Calculated properties

1. trigonal Sn2CuAu in P-3m1, No. 164, under uniaxial strain of +1.5% in the [0001] direction: optB88-vdW (remark: doubtful) strain-induced change in total energy 1.412 meV atom⁻¹
2. trigonal In3Sc2YN6 in P3m1, No. 156, ε_biax = +2% in the (0001) plane, all other strains zero: PBEsol (remark: doubtful) strain-induced change in total energy 13.59 meV atom⁻¹
3. orthorhombic TiSiO4 (titanium orthosilicate) in Cmmm, No. 65, +1% biaxial strain parallel to (001): PBEsol strain-induced change in total energy 2.234 meV atom⁻¹, half-trace of the in-plane stress tensor (compression negative) 4.279 GPa
4. monoclinic AlGaMn4B4 in C2/m, No. 12, +1.5% biaxial strain parallel to (010): CHGNet 0.3.0 (machine-learned potential) strain-induced change in total energy 2.895 meV atom⁻¹, half-trace of the in-plane stress tensor (compression negative) 3.046 GPa
5. trigonal NbTiCrN3 in P3m1, No. 156, -2% biaxial strain parallel to (0001): PET-OMat-S (machine-learned potential) strain-induced change in total energy 9.745 meV atom⁻¹, half-trace of the in-plane stress tensor (compression negative) -7.876 GPa
6. HfZrBi2Br2, sheet, +0.5% biaxial strain in its plane: PET-OMat-S (machine-learned potential) strain-induced change in total energy 0.296 meV atom⁻¹, average in-plane stress (tensile positive) 0.241 N/m
7. tetragonal HgMgS2 in P-4m2, No. 115, -1.2% biaxial strain parallel to (001): PBEsol strain-induced change in total energy 1.049 meV atom⁻¹, half-trace of the in-plane stress tensor (compression negative) -0.573 GPa
8. orthorhombic LaGaO3 (lanthanum gallate) in Imma, No. 74, under uniaxial strain of -0.75% in the [001] direction: MACE-MPA-0+D3(BJ) (machine-learned potential) strain-induced change in total energy 0.542 meV atom⁻¹, uniaxial stress (tension positive) -1.952 GPa
9. hexagonal ZnTi4GeC2 in P-6m2, No. 187, ε_biax = +2% in the (10-10) plane, all other strains zero: PET-MAD-S 1.6 (machine-learned potential) strain-induced change in total energy 10.48 meV atom⁻¹, half-trace of the in-plane stress tensor (compression negative) 5.791 GPa
10. tetragonal Zn2SeTe in P-4m2, No. 115, under uniaxial strain of -1% in the [110] direction: PBE strain-induced change in total energy 0.406 meV atom⁻¹, uniaxial stress (tension positive) -0.427 GPa
11. tetragonal GeSiO4 in P-421m, No. 113, +2% biaxial strain parallel to (001): rigid-ion Morse (force field) strain-induced change in total energy 9.251 meV atom⁻¹, half-trace of the in-plane stress tensor (compression negative) 7.902 GPa
12. Ta2O5 in Pmmn, +1.5% biaxial strain in the (001) plane: PET-MAD-S 1.6 (machine-learned potential) strain-induced change in total energy 9.029 meV atom⁻¹, half-trace of the in-plane stress tensor (compression negative) 7.056 GPa
13. baddeleyite titanium dioxide, -1.5% biaxial strain parallel to (010): PET-OMat-S (machine-learned potential) strain-induced change in total energy 3.490 meV atom⁻¹, half-trace of the in-plane stress tensor (compression negative) -3.835 GPa
14. CaF2 in Fm-3m, +1.2% biaxial strain in the (001) plane: PBEsol strain-induced change in total energy 2.083 meV atom⁻¹, half-trace of the in-plane stress tensor (compression negative) 2.151 GPa
15. chalcopyrite zinc germanium arsenide, +4.5% biaxial strain parallel to (001): PBEsol strain-induced change in total energy 26.10 meV atom⁻¹, half-trace of the in-plane stress tensor (compression negative) 3.980 GPa
16. monoclinic HgCd5Se3Te3 in Cm, No. 8, under uniaxial strain of -0.5% in the [100] direction: PBEsol strain-induced change in total energy 0.107 meV atom⁻¹, uniaxial stress (tension positive) -0.169 GPa
17. tetragonal CdKSb in P4/nmm, No. 129, -3% biaxial strain parallel to (001): PBE strain-induced change in total energy 11.26 meV atom⁻¹, half-trace of the in-plane stress tensor (compression negative) -1.519 GPa
18. orthorhombic Hf4Bi2NaKO12 in Pmm2, No. 25, +1% biaxial strain parallel to (100): SevenNet-l3i5 (machine-learned potential) strain-induced change in total energy 2.103 meV atom⁻¹, half-trace of the in-plane stress tensor (compression negative) 2.323 GPa
19. trigonal NiCo2Si6 in P-3m1, No. 164, ε_biax = +2.4% in the (11-20) plane, all other strains zero: PBE (remark: doubtful) strain-induced change in total energy 17.13 meV atom⁻¹
20. hawleyite (cadmium sulfide), ε_biax = -3% in the (001) plane, all other strains zero: PBE strain-induced change in total energy 19.54 meV atom⁻¹, half-trace of the in-plane stress tensor (compression negative) -3.922 GPa
21. NiSe in Fm-3m, +0.5% biaxial strain in the (001) plane: PET-OMAD-S (machine-learned potential) strain-induced change in total energy 0.679 meV atom⁻¹, half-trace of the in-plane stress tensor (compression negative) 1.431 GPa
22. rhombohedral Sn6GeSi9 in R3m, No. 160, uniaxial [11-20] strain of -1.5%, laterally clamped: PBEsol strain-induced change in total energy 1.484 meV atom⁻¹, uniaxial stress (tension positive) -1.332 GPa
23. monoclinic Pd5PtGe2Si in Pm, No. 6, under uniaxial strain of -2% in the [100] direction: PET-OMat-S (machine-learned potential) strain-induced change in total energy 1.865 meV atom⁻¹, uniaxial stress (tension positive) -1.980 GPa
24. monoclinic As3Sb in Pm, No. 6, under uniaxial strain of +1.6% in the [001] direction: PBEsol+D3(BJ) strain-induced change in total energy 2.788 meV atom⁻¹, uniaxial stress (tension positive) 2.342 GPa
25. rhombohedral VScC2 in R-3m, No. 166, +1.2% biaxial strain parallel to (10-10): PET-OMat-S (machine-learned potential) strain-induced change in total energy 4.170 meV atom⁻¹, half-trace of the in-plane stress tensor (compression negative) 5.223 GPa
26. tetragonal AgO4I in I-42m, No. 121, +1% biaxial strain parallel to (001): PBE+D3(BJ) strain-induced change in total energy 0.485 meV atom⁻¹, half-trace of the in-plane stress tensor (compression negative) 0.629 GPa
27. orthorhombic Ti2ZrPb3O9 in Pmm2, No. 25, +0.8% biaxial strain parallel to (001): PET-OMat-S (machine-learned potential) strain-induced change in total energy 0.545 meV atom⁻¹, half-trace of the in-plane stress tensor (compression negative) 0.745 GPa
28. PtPdSe4 in P21/c, -2% biaxial strain in the (010) plane: PBEsol strain-induced change in total energy 6.313 meV atom⁻¹, half-trace of the in-plane stress tensor (compression negative) -2.345 GPa
29. Cd2SeTe in R3m, -1% biaxial strain in the (0001) plane: PBE+D3(BJ) strain-induced change in total energy 1.431 meV atom⁻¹, half-trace of the in-plane stress tensor (compression negative) -0.727 GPa
30. orthorhombic TaYBa2F12 in C222, No. 21, under uniaxial strain of -2% in the [010] direction: PET-OMat-S (machine-learned potential) strain-induced change in total energy 0.816 meV atom⁻¹, uniaxial stress (tension positive) -0.855 GPa
31. Al3AsSb2 in P3m1, +3% uniaxial strain along [11-20]: PET-OMat-S (machine-learned potential) strain-induced change in total energy 5.700 meV atom⁻¹, uniaxial stress (tension positive) 2.160 GPa
32. La8N4S3Se3 in Pm, -0.75% biaxial strain in the (001) plane: CHGNet 0.3.0 (machine-learned potential) strain-induced change in total energy 0.629 meV atom⁻¹, half-trace of the in-plane stress tensor (compression negative) -0.492 GPa